Computed values

formula & symmetry & case & theory & result & experiment \\
\hline
rutile SnO2 & P42/mnm & - & r2SCAN+rVV10 & density 6.95 g/cm3; energy above the convex hull of competing phases -548 meV atom⁻¹; cohesive energy of the solid 5.01 eV atom⁻¹ & density 6.85 g/cm³ (rutile), cohesive energy 1381.1 kJ/mol (atomisation enthalpy at 298 K) \\
monoclinic Lu$_2$ThZrSb$_2$ & C2/m & - & r2SCAN+rVV10 & density 9.62 g/cm3; cohesive energy of the solid 5.29 eV atom⁻¹; DOS(E$_F$) 0.476 per eV per atom & - \\
cubic Rb$_2$SnGeO$_3$ & P2$_1$3 & - & r²SCAN & density 4.46 g/cm3; cohesive energy of the solid 4.02 eV atom⁻¹ & - \\
orthorhombic KLa$_2$Th$_2$Ni$_4$ & Immm & - & r2SCAN+rVV10 & density 7.12 g/cm3; energy above the convex hull of competing phases 67 meV atom⁻¹; cohesive energy of the solid 4.85 eV atom⁻¹; DOS(E$_F$) 0.77 per eV per atom & - \\
rhombohedral MgAl$_2$Te$_4$ & R$\bar{3}$m & - & vdW-DF3-opt2 & density 4.51 g/cm3; energy above the convex hull of competing phases 32 meV atom⁻¹ & - \\
tetragonal SrAg$_2$Ge$_2$ & I4/mmm & - & GGA-PBE & density 6.74 g/cm3; energy above the convex hull of competing phases -49 meV atom⁻¹; cohesive energy of the solid 3.17 eV atom⁻¹; DOS(E$_F$) 0.31 per eV per atom & - \\
YBS3 & Pna21 & - & r2SCAN+rVV10 & density 3.43 g/cm3; energy above the convex hull of competing phases 4 meV atom⁻¹; cohesive energy of the solid 5.42 eV atom⁻¹ & - \\
trigonal CsLiZn$_2$Sb$_2$ & P$\bar{3}$m1 & - & r²SCAN & density 5.14 g/cm3; energy above the convex hull of competing phases 13 meV atom⁻¹; cohesive energy of the solid 2.19 eV atom⁻¹ & - \\
hcp cadmium metal & P6$_3$/mmc & - & r2SCAN+rVV10 & density 8.72 g/cm3; cohesive energy of the solid 1.33 eV atom⁻¹; DOS(E$_F$) 0.224 per eV per atom & density 8650 kg/m³, or 8.65 g/cm³ (hcp, 293 K), cohesive energy 111.8 kJ/mol (enthalpy of atomisation) \\
tetragonal iron hemiboride & - & - & r²SCAN & density 7.41 g/cm3; energy above the convex hull of competing phases -28 meV atom⁻¹; cohesive energy of the solid 5.42 eV atom⁻¹; DOS(E$_F$) 0.50 per eV per atom & density 7.3 g/cm³ (298 K) \\
SrAuSi & I-4m2 & - & r²SCAN & density 7.11 g/cm3; cohesive energy of the solid 3.97 eV atom⁻¹; DOS(E$_F$) 0.617 per eV per atom & - \\
monoclinic Pt$_3$B & C2/m & - & r²SCAN & density 17.91 g/cm3; energy above the convex hull of competing phases 40 meV atom⁻¹; cohesive energy of the solid 6.01 eV atom⁻¹; DOS(E$_F$) 0.35 per eV per atom & - \\
monoclinic Ra(OH)$_2$ & C2 & - & r2SCAN+rVV10 & density 6.01 g/cm3; energy above the convex hull of competing phases 43 meV atom⁻¹; cohesive energy of the solid 4.28 eV atom⁻¹ & - \\
trigonal Ca$_2$MgO$_2$Br$_2$ & P3m1 & - & r2SCAN+rVV10 & density 3.57 g/cm3; energy above the convex hull of competing phases 400 meV atom⁻¹; cohesive energy of the solid 4.52 eV atom⁻¹ & - \\
SnGeS2 & P21/m & - & vdW-DF3-opt2 & density 4.68 g/cm3; energy above the convex hull of competing phases 14 meV atom⁻¹ & - \\
cubic LiMgPtSb & F$\bar{4}$3m & - & r2SCAN+rVV10 & density 8.43 g/cm3; cohesive energy of the solid 3.54 eV atom⁻¹; DOS(E$_F$) 0.299 per eV per atom & - \\
AcPt2Ge & Cmcm & - & r²SCAN & density 13.10 g/cm3; energy above the convex hull of competing phases -12 meV atom⁻¹; cohesive energy of the solid 5.76 eV atom⁻¹; DOS(E$_F$) 0.50 per eV per atom & - \\
chalcopyrite CdSiAs2 & I-42d & - & r2SCAN+rVV10 & density 5.09 g/cm3; energy above the convex hull of competing phases -48 meV atom⁻¹; cohesive energy of the solid 3.26 eV atom⁻¹ & density 5.12 g/cm³ (chalcopyrite, X-ray density, X-ray diffraction) \\
hexagonal Y$_2$Ir$_2$I & P$\bar{6}$m2 & - & GGA-PBE & density 8.42 g/cm3; energy above the convex hull of competing phases 81 meV atom⁻¹; cohesive energy of the solid 5.76 eV atom⁻¹; DOS(E$_F$) 0.72 per eV per atom & - \\
hexagonal Pt$_6$Tl$_4$P & P$\bar{6}$m2 & - & r²SCAN & density 14.89 g/cm3; cohesive energy of the solid 4.38 eV atom⁻¹; DOS(E$_F$) 0.221 per eV per atom & - \\
tetragonal magnesium dichloride & I$\bar{4}$2d & - & r²SCAN & density 1.83 g/cm3; energy above the convex hull of competing phases 106 meV atom⁻¹; cohesive energy of the solid 3.49 eV atom⁻¹ & MgCl2 (R-3m): density 2.316 g/cm³ (293 K), cohesive energy 256.9 kcal/mol \\
rhombohedral NaMgCl$_3$ & R$\bar{3}$ & - & r2SCAN+rVV10 & density 2.29 g/cm3; energy above the convex hull of competing phases 5 meV atom⁻¹; cohesive energy of the solid 3.57 eV atom⁻¹ & - \\
tetragonal Cu$_2$ZnHfTe$_4$ & P$\bar{4}$2m & - & r2SCAN+D4 & density 6.48 g/cm3; energy above the convex hull of competing phases 214 meV atom⁻¹ & - \\
tetragonal Ba$_2$InO$_3$Cl & P4/nmm & - & r²SCAN & density 5.80 g/cm3; energy above the convex hull of competing phases -32 meV atom⁻¹; cohesive energy of the solid 4.91 eV atom⁻¹ & - \\
trigonal RbNaZrF$_6$ & P3m1 & - & GGA-PBEsol & density 3.52 g/cm3 & - \\
triclinic Mo$_2$O$_5$Cl$_2$ & P$\bar{1}$ & - & r2SCAN+U+rVV10 & density 3.76 g/cm3; energy above the convex hull of competing phases 38 meV atom⁻¹ & - \\
La2MoO6 & I-42m & - & r2SCAN+U & density 5.23 g/cm3; energy above the convex hull of competing phases 85 meV atom⁻¹ & - \\
hexagonal stannic pyrophosphate & P6$_3$/m & - & r²SCAN & density 3.51 g/cm3; energy above the convex hull of competing phases -91 meV atom⁻¹; cohesive energy of the solid 5.22 eV atom⁻¹ & - \\
cubic K$_2$GeWO$_6$ & Fm$\bar{3}$m & - & r²SCAN & density 6.30 g/cm3; energy above the convex hull of competing phases 107 meV atom⁻¹; cohesive energy of the solid 5.14 eV atom⁻¹ & - \\
monoclinic PbBiF$_5$ & Pm & - & r²SCAN & density 7.56 g/cm3; energy above the convex hull of competing phases 51 meV atom⁻¹; cohesive energy of the solid 3.91 eV atom⁻¹ & - \\
trigonal LiTi$_2$S$_4$ & P3m1 & - & vdW-DF-cx & density 3.23 g/cm3; energy above the convex hull of competing phases 23 meV atom⁻¹; DOS(E$_F$) 0.46 per eV per atom & - \\
orthorhombic Ho$_4$Ru$_4$Ir$_4$Si$_8$H & Fmm2 & no spin & r²SCAN & density 10.43 g/cm3; DOS(E$_F$) 0.267 per eV per atom & - \\